Calculated properties

| Formula | System | Theory | Remark | Result |
|---|---|---|---|---|
| O vacancy near the interface of amorphous HfO2 on monolayer MoS2 | 6.1 Å into the amorphous HfO2 from interface 1, total charge +2, reaction: H in the O vacancy + H on a nearby anion → the vacancy + H2 | r²SCAN+rVV10 + harmonic transition-state theory | one path at one site in one model; the reactants have a lower arrangement; only H's modes are counted; no tunnelling; not checked against measurements | hydrogen-to-deuterium isotope effect on the forward reaction rate at 125 °C 2.1; hydrogen-to-deuterium isotope effect on the forward reaction rate at 400 °C 1.7 |
| SiO2 on Si0.75Ge0.25(001) coherently strained to Si | Si dangling bond (backed by two Si and one Ge, a model of the Pb1 centre) near the interface, 1.0 Å into the Si0.75Ge0.25 from interface 1, total charge 0, reaction: Si-H → H in one of that atom's back bonds | r²SCAN + harmonic transition-state theory | one path at one site in one model; only H's modes are counted, with one too many at the saddle; no tunnelling; the same calculation in HSE06 missed its lab check | hydrogen-to-deuterium isotope effect on the forward reaction rate at 125 °C 1.2; hydrogen-to-deuterium isotope effect on the forward reaction rate at 400 °C 1.1 |
| Si_2O≡Si• center near the interface in model 2 of HfO2/SiO2 on Si(001) | 0.5 Å into the Si from interface 1, the upper (001) face of Si against SiO2, total charge 0, reaction: Si• + H2O → Si-OH + H | r²SCAN + harmonic transition-state theory | one path at one site in one model; the released atom ends up bonded, not free; only H's modes are counted; no tunnelling; not checked against measurements | hydrogen-to-deuterium isotope effect on the forward reaction rate at 125 °C 6.3; hydrogen-to-deuterium isotope effect on the forward reaction rate at 400 °C 3.0; ratio of reverse rate constants for H and D, k_r(H)/k_r(D), at 125 °C 2.6; ratio of reverse rate constants for H and D, k_r(H)/k_r(D), at 400 °C 1.9 |
| oxygen monovacancy in the near-interface region of HfO2/SiO2 on (001) Si0.75Ge0.25 under Si-matched in-plane strain | 2.6 Å into the amorphous SiO2 from interface 1, the upper (001) face of Si0.75Ge0.25 against SiO2, total charge 0, reaction: among the atoms of Si-Si + HF, a step that breaks F-H and forms Hf-O, O-Hf, Si-H and Si-F | r²SCAN + harmonic transition-state theory | one path at one site in one model; a more direct path may be much lower; the reactants have a lower arrangement; only H's modes are counted; no tunnelling; not checked against measurements | hydrogen-to-deuterium isotope effect on the forward reaction rate at 125 °C 3.7; hydrogen-to-deuterium isotope effect on the forward reaction rate at 400 °C 2.3 |
| singly coordinated O bonded to one Hf near the a-HfO2/monolayer WSe2 interface | 1.2 Å into the amorphous HfO2 from interface 1, total charge 0, reaction: O-H → bare O + H on a nearby anion | r²SCAN+rVV10 + harmonic transition-state theory | one path at one site in one model; only H's modes are counted, with one too many at the saddle; no tunnelling; not checked against measurements | hydrogen-to-deuterium isotope effect on the forward reaction rate at 125 °C 1.0; hydrogen-to-deuterium isotope effect on the forward reaction rate at 400 °C 1.0; ratio of reverse rate constants for H and D, k_r(H)/k_r(D), at 125 °C 1.1; ratio of reverse rate constants for H and D, k_r(H)/k_r(D), at 400 °C 1.0 |
| V_O near the HfO2/Si(001) interface | 2.7 Å into the amorphous HfO2 from interface 1, the upper (001) face of Si against HfO2, total charge +1, reaction: H in the O vacancy → the vacancy + H on a nearby anion | r²SCAN + harmonic transition-state theory | one path at one site in one model; only H's modes are counted; no tunnelling; not checked against measurements | hydrogen-to-deuterium isotope effect on the forward reaction rate at 125 °C 1.4; hydrogen-to-deuterium isotope effect on the forward reaction rate at 400 °C 1.4; ratio of reverse rate constants for H and D, k_r(H)/k_r(D), at 125 °C 3.9; ratio of reverse rate constants for H and D, k_r(H)/k_r(D), at 400 °C 2.5 |
| V_O centre in the near-interface region of Al2O3 on cation-terminated In0.5Ga0.5As(001) | 1.0 Å into the amorphous Al2O3 from interface 1, the upper cation-terminated (001) face of In0.5Ga0.5As against Al2O3, total charge +2, reaction: H in the O vacancy + H on a nearby anion → the vacancy + H2 | r²SCAN + harmonic transition-state theory | one path at one site in one model; only H's modes are counted; no tunnelling; not checked against measurements | hydrogen-to-deuterium isotope effect on the forward reaction rate at 125 °C 2.9; hydrogen-to-deuterium isotope effect on the forward reaction rate at 400 °C 2.1; ratio of reverse rate constants for H and D, k_r(H)/k_r(D), at 125 °C 2.0; ratio of reverse rate constants for H and D, k_r(H)/k_r(D), at 400 °C 1.9 |
| regular Si-O bond near the interface of SiO2 on relaxed Si0.25Ge0.75(001) | 2.1 Å into the amorphous SiO2 from interface 1, total charge 0, reaction: among the atoms of Si-O + H2, a step that breaks Si-O and H-H and forms Si-H and O-H | r²SCAN + harmonic transition-state theory | one path at one site in one model; a more direct path may be much lower; only H's modes are counted; no tunnelling; not checked against measurements | hydrogen-to-deuterium isotope effect on the forward reaction rate at 125 °C 1.2; hydrogen-to-deuterium isotope effect on the forward reaction rate at 400 °C 1.6; ratio of reverse rate constants for H and D, k_r(H)/k_r(D), at 125 °C 2.9; ratio of reverse rate constants for H and D, k_r(H)/k_r(D), at 400 °C 2.1 |